Computed values

PBEsol predicts that Cs2BiSbO4 [C2] (remark: without LO-TO splitting) has a top optical phonon of 589 cm-1.